Calculated properties

compound & space group & system & method & remark & result \\
\hline
amorphous In2O3 & - & In atom (with a share of the trapped electrons; neighbours O at 2.12, 2.17, 2.20 and 2.26 Å; nearest metal In at 3.04 Å; 4.05 Å from the defect) at interstitial H (charge -1; as a hydroxyl; nearest metals In at 2.6 Å, In at 2.7 Å, In at 2.8 Å, In at 2.9 Å and In at 2.9 Å) & r²SCAN & a learned potential made the glass; it may ionize in a larger cell; metals trap two of the electrons, and in HSE06 such forms are almost never as stable as charge +1; includes a lasting rearrangement of the glass & change in atomic-sphere s occupancy Δns (same atom, with the defect minus without) 0.08 \\
α-quartz SiO2(0001) with 9.7 geminal silanols per nm² & - & surface O atom (bonded to H and Si, and to Mo of the adsorbate; donating an H bond to O; 0.2 Å above the adsorbate-free surface's top heavy atom) beside intact adsorbed MoOCl4, coverage 0.70 per nm² & HSE06 ΔSCF on r²SCAN+rVV10 geometries & its lab check passed, but had no case like this & O 1s BE (vs. E_vac of the adsorbate-free surface, one-point calibration to experiment) 538.69 eV; EB(O 1s) − EB(substrate O 1s) 0.70 eV \\
zinc-blende AlAs & F-43m & Be on Al's site, charge -1, Td symmetry, local vibrational mode: the only one, 3-fold degenerate & r²SCAN & - & harmonic frequency 453 cm⁻¹; ω_harm (64-site cell, 1 k-point) 457 cm⁻¹ \\
NiCp adsorbed on Al/Ni-terminated NiAl(110) precovered with 2.4 Ni(Cp) per nm² & - & 1.64 nm² cell & rev-vdW-DF2 & - & shortest Ni(adsorbate)–Ni(surface) bond length 2.37 angstrom; shortest Ni-Al distance (adsorbate Ni, surface Al) 2.45 angstrom; longest Ni–C bond in the adsorbed species 2.12 angstrom; d_C–C of the adsorbed species 1.43 angstrom \\
non-crystalline InGaZnO4 formed by cooling at 270 kelvin per picosecond & - & O atom (bonded to 1 In, 1 Ga and 1 Zn; to 2 In, 1 Ga and 1 Zn without the defect; 3.58 Å from the defect) at an O vacancy holding two H (charge +2; as one H on metal and a hydroxyl; the missing O was bonded to 2 Ga and 1 Zn; nearest metals Ga at 1.8 Å, Zn at 1.9 Å, Ga at 2.4 Å, In at 2.8 Å and Zn at 3.6 Å) & r²SCAN & such values missed their lab check; a learned potential made the glass; includes a lasting rearrangement of the glass & ¹⁷O quadrupole coupling C_Q (eQV_zz/h) 4.33 MHz; η (EFG) 0.73 \\
SiH3(NMe2) adsorbed on bare TiN(100) & - & coverage 0.86 per nm², intact & vdW-DF2 & - & shortest adsorbate–surface Si–N distance 1.78 angstrom \\
Cu substituting for Ti in amorphous Ti42C17N41 & - & mean over sites & PBEsol on r²SCAN geometries & not checked against measurements; a learned potential made the glass; some hops end in hardly any well; sites were chosen for an easy hop of the host's atom & barrier to jump into a neighbouring Ti vacancy 0.67 eV \\
one tantalum atom incorporated on the molybdenum sublattice of Mo3Si at 4.1 Å below the silicon-terminated (110) face & - & - & BEEF-vdW on rescaled rev-vdW-DF2 geometries & the same calculation in rev-vdW-DF2 missed its lab check on pure metals & Ta_Mo defect formation energy with chemical potentials from solid Ta and solid Mo -0.15 eV \\
H3O⁺-assisted cleavage of the In–N bond by HF in water for the In(OH)F(H2O)-NHIn(OH)2(H2O) cluster model of InN & - & 3 further explicit waters, etchant at 1 mol/L, its parts already together, a path on which the metal first binds the new group & ωB97M-V/SMD//B3LYP-D4 & this method missed its lab check; the change with temperature is unreliable; the metal has fewer neighbors than in many solids, so may react far more easily than its film; the metal may hold too few waters; ωB97M-V's barriers on metals are below measured ones; forms with a further bridge, which can be much lower, were left out & maximum Gibbs energy rise from the reactants or any minimum to a later transition state at 80 °C 83.0 kJ mol⁻¹; log10 of the Eyring rate constant per bond (s⁻¹) at 80 °C and 1 M preassociated etchant 0.6 \\
clean (0001) facet of α-phase Al2O3 & - & ordered monolayer of the sulfonic acid C8H18O3S (R-SO3H → RSO3* + H*, R = octyl, H* on a surface anion), 5.11 molecules per nm², 1 per cell & r²SCAN+rVV10 on rev-vdW-DF2 geometries & this kind of calculation missed its lab check; such changes were mostly too negative & WF shift vs. uncoated substrate (flat-band vacuum-level step) -2.05 eV \\
reaction Mo(Cp)* → Mo* + (Cp)* on Mo(111) & - & - & harmonic transition-state theory on rev-vdW-DF2 & this method missed its lab check on barriers; DFT didn't follow the whole path & log10 of the rate constant of the forward reaction in s⁻¹ at 200 °C 1.1; log10 of the rate constant of the forward reaction in s⁻¹ at 300 °C 3.0; log10 of the rate constant of the forward reaction in s⁻¹ at 400 °C 4.4; log10(k_rev/s⁻¹) at 300 °C, per site at unit coverages 7.4 \\
bare ruthenium(0001) & - & reaction Ru(dmpd)2 → C14H21Ru* + H* (by C-H scission; Ru(dmpd)2 = bis(2,4-dimethylpentadienyl)ruthenium) at a full inhibitor layer of acetylacetone (enol) (bound by Hacac → C5H7O2* + ½ H2; 2.5 per nm²), 1.57 nm² cell, gas at 10 Pa & transition-state theory on r²SCAN+rVV10 & not checked against measurements; an unconfirmed saddle; the inhibitors move aside, over an unknown barrier; with estimated vibrations & Arrhenius activation energy Ea with the adsorbed state as initial state, T = 250 °C 1.07 eV; log10 of the attempt frequency for reaction from the adsorbed state in s⁻¹ at 250 °C 12.3; log10 of the surface reaction rate constant relative to the adsorbed state, k in s⁻¹, T = 250 °C 2.1; log10 of the back-reaction rate constant in s⁻¹ at 250 °C 8.7; log10 of the reaction probability per surface collision at 250 °C -9.8 \\
amorphous In-Ga oxide (In:Ga = 1:5) & - & Ga atom (neighbours O at 1.83, 1.83 and 1.85 Å; nearest metal Ga at 2.84 Å; 1.91 Å from the defect) with the most spin in its sphere at an O vacancy (charge +1; the missing O was bonded to 4 Ga; nearest metals Ga at 1.9 Å, Ga at 2.2 Å, Ga at 2.3 Å, Ga at 2.4 Å and Ga at 3.5 Å) & r²SCAN & a learned potential made the glass; it may ionize in a larger cell; this form is never the stable one in HSE06 & s-like net spin within the atom's PAW radius 0.096 electrons; p-orbital spin population in the atom's PAW sphere 0.089 electrons; d spin density integrated over the atom's PAW sphere 0.010 electrons \\
amorphous In-Ga-Zn-O (In:Ga:Zn = 3:2:1) & - & In atom (with a share of the trapped electrons; neighbours O at 2.03, 2.22, 2.24 and 2.27 Å; nearest metal Ga at 2.69 Å; 1.77 Å from the defect) at an O vacancy (charge 0; the missing O was bonded to 3 In and 1 Ga; nearest metals Ga at 1.4 Å, In at 1.8 Å, In at 2.3 Å, In at 2.9 Å and Ga at 3.7 Å) & r²SCAN ΔSCF & not checked against measurements; a learned potential made the glass; the structure isn't a minimum in HSE06 & In 3d core-level shift (CLS) from the mean In binding energy in the pristine film -0.16 eV \\
aqueous-phase reaction of F⁻/NH4⁺ with the low-k OSG model cluster SiF3–CH3 that breaks the Si–C bond & - & 3 further explicit waters, etchant at 1 mol/L, its parts already together, associative path & r²SCAN-D4/SMD//B3LYP-D4 & this method missed its lab check & reactant-complex free energy at 25 °C, referenced to the free reactants 18.9 kJ mol⁻¹; activation free energy from the separated reactants to the first transition state (Si–F bond formation) at 25 °C 23.8 kJ mol⁻¹; Gibbs energy change from the separated reactants to the first intermediate (adduct) at 25 °C -4.9 kJ mol⁻¹; Gibbs free energy change ΔG on going from the separated reactants to the second TS (Si–O bond formation) at 25 °C 27.3 kJ mol⁻¹; ΔG(separated reactants → adduct Int2) at 25 °C 25.3 kJ mol⁻¹; Gibbs energy of the third transition state relative to the separated reactants (Si-C breaks and H transfer, 25 °C) 108.3 kJ/mol \\
the gas-phase dissociative electron attachment e⁻ + AsOBr2 → AsOBr⁻ + Br & - & - & CCSD(T)//ωB97X-D3(BJ) & not checked against measurements & thermochemical threshold at 0 K -1.08 eV \\
HfF4(100) & - & ligand transfer F* + SiCl2(CH3)2 → Cl* + SiFCl(CH3)2, which hands Cl to a top Hf atom (originally bonded to 6 F), 1.52 nm² cell & transition-state theory on rev-vdW-DF2//r²SCAN+rVV10 & r2SCAN+rVV10 missed its lab check on barriers & log10 of the rate in s⁻¹ at which a free site reacts over the barrier with the gas at 1 Torr, 150 °C -3.9; log10 of the rate in s⁻¹ at which a free site reacts over the barrier with the gas at 1 Torr, 250 °C -3.2; log10 of the rate in s⁻¹ at which a free site reacts over the barrier with the gas at 1 Torr, 350 °C -2.7; base-10 logarithm of the forward rate constant in s⁻¹ at 150 °C, with the adsorbed state as the initial state 0.6; base-10 logarithm of the forward rate constant in s⁻¹ at 250 °C, with the adsorbed state as the initial state 2.8; base-10 logarithm of the forward rate constant in s⁻¹ at 350 °C, with the adsorbed state as the initial state 4.3 \\
disordered RuO2/Ru(0001) with 3.8 OH nm⁻², a stand-in for ruthenium's native oxide & - & reaction O-H* + Hf(NMe2)4 → O-Hf(NMe2)3* + HNMe2 (Hf(NMe2)4 = tetrakis(dimethylamido)hafnium), 1.57 nm² cell, gas at 10 Pa & transition-state theory on optB88-vdW//r²SCAN+rVV10 & r2SCAN+rVV10 missed its lab check on sticking probabilities; a structure isn't fully relaxed; includes a change of the surface's moments; includes a rearrangement of the surface; its electronic state is in doubt; one patch of a glass that a learned potential made & log10 of the site-normalized net reaction rate in s⁻¹ at 150 °C, with competing channels neglected 4.1; log10 of the site-normalized net reaction rate in s⁻¹ at 250 °C, with competing channels neglected 4.1; log10 of the site-normalized net reaction rate in s⁻¹ at 350 °C, with competing channels neglected 4.0; log10 of the site-normalized net reaction rate in s⁻¹ at 450 °C, with competing channels neglected 4.0 \\
bare copper(111) & - & SiH4 adsorbed, 0.88 nm² cell & r²SCAN+rVV10 & - & molecular adsorption energy (negative if bound) -0.60 eV \\
Ge & - & H at an interstitial site neighboring a lattice vacancy, at the measured lattice, charge -3, atom: Ge with 4 Ge at 2.49 to 3.18 Å, 2.0 Å from the defect & HSE06 ΔSCF on r²SCAN geometries & such values missed their lab check; one k-point can split like atoms by about 0.3 eV & binding-energy shift of the Ge 2p photoemission peak from its position in the defect-free material -1.26 eV \\
SiH3 adsorbed on Rh(211) & - & 1.07 nm² cell & rev-vdW-DF2 & at best metastable in rev-vdW-DF2 & electron work function at a surface coverage of 0.9 nm⁻² 5.06 eV; mean Bader charge per adsorbate at 0.9 per nm² 0.66 e \\
reaction Ni(iPr-amd)* → Ni(CH3CH(CH3)NC(CH2)NCH(CH3)CH3)* + H* on Ni/Si-terminated NiSi(111) & - & iPr-amd: N,N'-diisopropylacetamidinate & harmonic transition-state theory on r²SCAN+rVV10//rev-vdW-DF2 & the same calculation in rev-vdW-DF2 missed its lab check on barriers & log10 of the rate constant of the forward reaction in s⁻¹ at 200 °C -2.8; log10 of the rate constant of the forward reaction in s⁻¹ at 300 °C -0.2; log10 of the rate constant of the forward reaction in s⁻¹ at 400 °C 1.7; log10(k_rev/s⁻¹) at 300 °C, per site at unit coverages -0.9 \\
the gas-phase reaction GeH3(nPr) → GeH3 + nPr & - & - & a collision-limit estimate on r²SCAN-D4//PBE0-D3(BJ) & not checked against measurements & log10 of the upper limit to the high-pressure-limit rate constant (s⁻¹) at 200 °C -12.5; log10 of the upper limit to the high-pressure-limit rate constant (s⁻¹) at 300 °C -7.0; log10 of the upper limit to the high-pressure-limit rate constant (s⁻¹) at 400 °C -3.1 \\
WFCl4⁻ formation by gas-phase elimination of atomic F from WF2Cl4⁻ & - & - & ωB97M-V//ωB97X-D3(BJ) & not checked against measurements; far from the other functionals & dissociation energy D_0 4.81 eV \\
SiO2 on InGaZnO4 (both amorphous) & - & Zn atom (bonded to 4 O at 1.96 to 2.08 Å; 4.4 Å from the defect's centre; 4.1 Å into the amorphous InGaZnO4 from the interface) at a Ga vacancy with added H (charge +1; spin moment 1 μB; 2.8 Å into the amorphous InGaZnO4 from the interface) in a stack & r²SCAN ΔSCF on HSE06 geometries & atoms' shifts narrowly missed their lab check; one small model of the interface; the mean of any spin-split line; includes a wider rearrangement of the stack & Zn 2p BE shift (reference: mean peak position inside the amorphous InGaZnO4, defect absent) 0.62 eV \\
Zn at the coincidence interface of Cu(111) with cubic (3C) SiC(111) terminated by Si & - & one solute atom per 0.72 nm², matched at 13:9 surface cells, rotated by 13.9°, SiC strained by -1.4% and -1.4% & r²SCAN & this method missed its lab check; an idealized interface, with no sites tried inside the SiC; the conductor would break within itself first & solute-induced change in the work of separation per solute atom in the Rice-Wang model, solute on the Cu side after fracture (negative = embrittling) -0.25 eV; ΔW_sep (solute on the Cu fracture surface) -0.06 J m⁻² \\
aqueous cleavage of the Si-O bond of Si(CH=CH2)(OH)2-OSiH3 (a cluster model of a low-k film or a silane's monolayer) by H3PO4 & - & 3 further explicit waters, etchant at 1 mol/L, a second alternative to the lowest path found, associative path & LC-ωPBE-D3(BJ)/SMD//B3LYP-D4 & this method missed its lab check & maximum Gibbs energy rise from the reactants or any minimum to a later transition state at 25 °C 87.9 kJ mol⁻¹ \\
an isolated pair of neutral Sn and Ba atoms & - & lowest electronic state found, relative to the separate atoms & scalar-relativistic CCSD(T) & not checked against measurements & E_int at R = 0.45 Å 5024.5 eV; E_int at R = 0.5 Å 3703.9 eV; E_int at R = 0.6 Å 2062.1 eV; E_int at R = 0.7 Å 1228.7 eV; E_int at R = 0.8 Å 780.6 eV; E_int at R = 0.9 Å 497.6 eV \\
bare cubic TaN(100), distorted & - & C atom (bonded to O and Mo, and to 2 Ta of the surface; one of 2 alike) of intact adsorbed Mo(CO)6, coverage 0.65 per nm² & r²SCAN on r²SCAN+rVV10 geometries & the thin slab distorts; the surface is metastable, as it has a lower form & Bader charge on C in the ground state 0.15 e; atoms-in-molecules (AIM) charge on C with the core vacancy present and its charge counted -0.50 e; number of electrons gained by the adsorbate on core-hole formation from Bader analysis, which overestimates the charge transfer 1.09 \\
N occupying the oxygen site in amorphous 5:1:6 In-Ga-Zn oxide & - & at an O site originally bonded to Zn at 1.90 Å, Zn at 1.93 Å, In at 2.09 Å & DD-PBE0 & a learned potential made the glass; not checked against measurements, and a related check on crystals missed; one site in one model & reaction energy for filling the oxygen vacancy with ½N2 (charge state 0 → -1, Fermi level at the CBM, negative if favorable) 0.61 eV; reaction energy for filling the oxygen vacancy with ½N2 (charge state +2 → -1, Fermi level at the CBM, negative if favorable) 0.28 eV \\
monoclinic ZrO2 & P21/c, No. 14 & F at an interstitial site neighboring a substitutional Ge impurity at the Zr site, charge -1, on the O site with 3 Zr at 2.05 to 2.16 Å & r²SCAN & - & net Bader charge of one oxygen atom located 3.0 Å from the centre of the defect -1.31 e; net Bader charge of one oxygen atom located 3.1 Å from the centre of the defect -1.33 e; net Bader charge of one oxygen atom located 3.2 Å from the centre of the defect -1.29 e; net Bader charge of one oxygen atom located 3.3 Å from the centre of the defect -1.28 e; net Bader charge of one zirconium atom located 3.5 Å from the centre of the defect 2.70 e; net Bader charge of one oxygen atom located 3.5 Å from the centre of the defect -1.28 e \\
gas-phase reaction SnH3(SMe) → SnH2 + MeSH & - & - & PBE0-D3(BJ) & not checked against measurements & reaction enthalpy at 298 K 133.6 kJ mol⁻¹; ΔS_rxn at 298 K and 1 bar 146 J/(mol K) \\